* gas-phase reaction BaF2 → BaF + F: a collision-limit estimate on CCSD(T)//PBE0-D3(BJ) (remark: not checked against measurements) upper-limit estimate of log10(k$_∞$ / s⁻¹) at T = 200 °C -47.5, upper-limit estimate of log10(k$_∞$ / s⁻¹) at T = 300 °C -36.5, upper-limit estimate of log10(k$_∞$ / s⁻¹) at T = 400 °C -28.7
* the gas-phase reaction Ga(nPr)3 → Ga(nPr)2 + nPr: a collision-limit estimate on ωB97M(2)//PBE0-D3(BJ) (remark: not checked against measurements) upper-limit estimate of log10(k$_∞$ / s⁻¹) at T = 200 °C -12.6, upper-limit estimate of log10(k$_∞$ / s⁻¹) at T = 300 °C -6.7, upper-limit estimate of log10(k$_∞$ / s⁻¹) at T = 400 °C -2.5
* gas-phase reaction PMe2(SiMe3) → PMe2 + SiMe3: a collision-limit estimate on PBE0-D3(BJ) (remark: not checked against measurements) upper-limit estimate of log10(k$_∞$ / s⁻¹) at T = 200 °C -12.7, upper-limit estimate of log10(k$_∞$ / s⁻¹) at T = 300 °C -7.2, upper-limit estimate of log10(k$_∞$ / s⁻¹) at T = 400 °C -3.3
* gas-phase reaction CrBr2 → CrBr + Br: a collision-limit estimate on ωB97M(2)//PBE0-D3(BJ) (remark: not checked against measurements) upper-limit estimate of log10(k$_∞$ / s⁻¹) at T = 200 °C -19.7, upper-limit estimate of log10(k$_∞$ / s⁻¹) at T = 300 °C -13.5, upper-limit estimate of log10(k$_∞$ / s⁻¹) at T = 400 °C -9.2
* gas-phase reaction Ru(CO)4(PH3) → Ru(CO)3(PH3) + CO: a collision-limit estimate on CCSD(T)//PBE0-D3(BJ) (remark: not checked against measurements) upper-limit estimate of log10(k$_∞$ / s⁻¹) at T = 200 °C 4.0, upper-limit estimate of log10(k$_∞$ / s⁻¹) at T = 300 °C 6.4, upper-limit estimate of log10(k$_∞$ / s⁻¹) at T = 400 °C 8.1
* the gas-phase reaction La(NEtMe)3 → La(NEtMe)2 + NEtMe: a collision-limit estimate on CCSD(T)//PBE0-D3(BJ) (remark: not checked against measurements) upper-limit estimate of log10(k$_∞$ / s⁻¹) at T = 200 °C -16.4, upper-limit estimate of log10(k$_∞$ / s⁻¹) at T = 300 °C -9.9, upper-limit estimate of log10(k$_∞$ / s⁻¹) at T = 400 °C -5.4
* gas-phase reaction Ta(NtBu)(NMe2)3 → Ta(NtBu)(NMe2)2 + NMe2: a collision-limit estimate on ωB97M(2)//PBE0-D3(BJ) (remark: not checked against measurements) upper-limit estimate of log10(k$_∞$ / s⁻¹) at T = 200 °C -22.1, upper-limit estimate of log10(k$_∞$ / s⁻¹) at T = 300 °C -14.6, upper-limit estimate of log10(k$_∞$ / s⁻¹) at T = 400 °C -9.4
* gas-phase reaction HfCl3(NHMe) → HfCl3 + NHMe: a collision-limit estimate on r2SCAN-D4//PBE0-D3(BJ) (remark: not checked against measurements) upper-limit estimate of log10(k$_∞$ / s⁻¹) at T = 200 °C -25.8, upper-limit estimate of log10(k$_∞$ / s⁻¹) at T = 300 °C -18.1, upper-limit estimate of log10(k$_∞$ / s⁻¹) at T = 400 °C -12.7
* gas-phase reaction [Li(NEtMe)]2 → 2 Li(NEtMe): a collision-limit estimate on ωB97M(2)//PBE0-D3(BJ) (remark: not checked against measurements) upper-limit estimate of log10(k$_∞$ / s⁻¹) at T = 200 °C -5.4, upper-limit estimate of log10(k$_∞$ / s⁻¹) at T = 300 °C -1.0, upper-limit estimate of log10(k$_∞$ / s⁻¹) at T = 400 °C 2.0
* gas-phase reaction Cu(nacnac)(NCMe) → Cu(nacnac) + MeCN, NCMe: acetonitrile, nacnac: N,N'-dimethyl-2,4-pentanediiminato: a collision-limit estimate on ωB97M(2)//PBE0-D3(BJ) (remark: not checked against measurements) upper-limit estimate of log10(k$_∞$ / s⁻¹) at T = 200 °C 6.7, upper-limit estimate of log10(k$_∞$ / s⁻¹) at T = 300 °C 8.5, upper-limit estimate of log10(k$_∞$ / s⁻¹) at T = 400 °C 9.7
* gas-phase reaction Co(MeCp)(CO)2 → Co(MeCp)(CO) + CO: a collision-limit estimate on ωB97M(2)//PBE0-D3(BJ) (remark: not checked against measurements; far from the other functionals) upper-limit estimate of log10(k$_∞$ / s⁻¹) at T = 200 °C -14.9, upper-limit estimate of log10(k$_∞$ / s⁻¹) at T = 300 °C -9.0, upper-limit estimate of log10(k$_∞$ / s⁻¹) at T = 400 °C -4.9
* gas-phase reaction TaBr → Ta + Br: a collision-limit estimate on ωB97M-V//PBE0-D3(BJ) (remark: not checked against measurements; spin-orbit coupling is treated only roughly; a ground state's spin is unsure) upper-limit estimate of log10(k$_∞$ / s⁻¹) at T = 200 °C -21.0, upper-limit estimate of log10(k$_∞$ / s⁻¹) at T = 300 °C -14.8, upper-limit estimate of log10(k$_∞$ / s⁻¹) at T = 400 °C -10.4
* gas-phase reaction Ag(guan) → Ag + guan, guan: N,N'-diisopropyl-2-dimethylamidoguanidinato: a collision-limit estimate on ωB97M-V//PBE0-D3(BJ) (remark: not checked against measurements) upper-limit estimate of log10(k$_∞$ / s⁻¹) at T = 200 °C -5.5, upper-limit estimate of log10(k$_∞$ / s⁻¹) at T = 300 °C -1.6, upper-limit estimate of log10(k$_∞$ / s⁻¹) at T = 400 °C 1.1
* the gas-phase reaction [Al(OH)3]2 → 2 Al(OH)3: a collision-limit estimate on ωB97M(2)//PBE0-D3(BJ) (remark: not checked against measurements) upper-limit estimate of log10(k$_∞$ / s⁻¹) at T = 200 °C -8.1, upper-limit estimate of log10(k$_∞$ / s⁻¹) at T = 300 °C -3.5, upper-limit estimate of log10(k$_∞$ / s⁻¹) at T = 400 °C -0.3
* gas-phase reaction In(CF3)Cl2 → InCl2 + CF3: a collision-limit estimate on ωB97M-V//PBE0-D3(BJ) (remark: not checked against measurements) upper-limit estimate of log10(k$_∞$ / s⁻¹) at T = 200 °C -7.8, upper-limit estimate of log10(k$_∞$ / s⁻¹) at T = 300 °C -3.3, upper-limit estimate of log10(k$_∞$ / s⁻¹) at T = 400 °C -0.1
* the gas-phase reaction GeMe3I → GeMe3 + I: a collision-limit estimate on r2SCAN-D4//PBE0-D3(BJ) (remark: not checked against measurements) upper-limit estimate of log10(k$_∞$ / s⁻¹) at T = 200 °C -16.2, upper-limit estimate of log10(k$_∞$ / s⁻¹) at T = 300 °C -10.5, upper-limit estimate of log10(k$_∞$ / s⁻¹) at T = 400 °C -6.5
* gas-phase reaction ZnCl2(C2H4) → ZnCl2 + C2H4: a collision-limit estimate on ωB97M-V//PBE0-D3(BJ) (remark: not checked against measurements; a ligand is only loosely held; at the collision or kT/h limit) upper-limit estimate of log10(k$_∞$ / s⁻¹) at T = 300 °C 13.1, upper-limit estimate of log10(k$_∞$ / s⁻¹) at T = 400 °C 13.1
* gas-phase reaction GaH3(SMe2) → GaH3 + Me2S: a collision-limit estimate on ωB97M(2)//PBE0-D3(BJ) (remark: not checked against measurements) upper-limit estimate of log10(k$_∞$ / s⁻¹) at T = 200 °C 8.5, upper-limit estimate of log10(k$_∞$ / s⁻¹) at T = 300 °C 9.9, upper-limit estimate of log10(k$_∞$ / s⁻¹) at T = 400 °C 10.9
* gas-phase reaction [Ga(OH)3]2 → 2 Ga(OH)3: a collision-limit estimate on PBE0-D3(BJ) (remark: not checked against measurements) upper-limit estimate of log10(k$_∞$ / s⁻¹) at T = 200 °C -1.3, upper-limit estimate of log10(k$_∞$ / s⁻¹) at T = 300 °C 2.0, upper-limit estimate of log10(k$_∞$ / s⁻¹) at T = 400 °C 4.4
* gas-phase reaction Hf(vinyl)(OMe)3 → Hf(OMe)3 + vinyl: a collision-limit estimate on ωB97M-V//PBE0-D3(BJ) (remark: not checked against measurements) upper-limit estimate of log10(k$_∞$ / s⁻¹) at T = 200 °C -19.2, upper-limit estimate of log10(k$_∞$ / s⁻¹) at T = 300 °C -12.2, upper-limit estimate of log10(k$_∞$ / s⁻¹) at T = 400 °C -7.3
* gas-phase reaction TiF(OH)3 → TiF(OH)2 + OH: a collision-limit estimate on CCSD(T)//PBE0-D3(BJ) (remark: not checked against measurements) upper-limit estimate of log10(k$_∞$ / s⁻¹) at T = 200 °C -30.3, upper-limit estimate of log10(k$_∞$ / s⁻¹) at T = 300 °C -21.9, upper-limit estimate of log10(k$_∞$ / s⁻¹) at T = 400 °C -16.0
* gas-phase reaction BCl → B + Cl: a collision-limit estimate on r2SCAN-D4//PBE0-D3(BJ) (remark: not checked against measurements) upper-limit estimate of log10(k$_∞$ / s⁻¹) at T = 200 °C -40.8, upper-limit estimate of log10(k$_∞$ / s⁻¹) at T = 300 °C -30.9, upper-limit estimate of log10(k$_∞$ / s⁻¹) at T = 400 °C -24.0
* gas-phase reaction Se(SH)2 → Se(SH) + SH: a collision-limit estimate on r2SCAN-D4//PBE0-D3(BJ) (remark: not checked against measurements) upper-limit estimate of log10(k$_∞$ / s⁻¹) at T = 200 °C -5.7, upper-limit estimate of log10(k$_∞$ / s⁻¹) at T = 300 °C -1.6, upper-limit estimate of log10(k$_∞$ / s⁻¹) at T = 400 °C 1.2
* the gas-phase reaction Hf(NMe2)4 → Hf(NMe2)3 + NMe2: a collision-limit estimate on r2SCAN-D4//PBE0-D3(BJ) (remark: not checked against measurements) upper-limit estimate of log10(k$_∞$ / s⁻¹) at T = 200 °C -20.6, upper-limit estimate of log10(k$_∞$ / s⁻¹) at T = 300 °C -13.6, upper-limit estimate of log10(k$_∞$ / s⁻¹) at T = 400 °C -8.7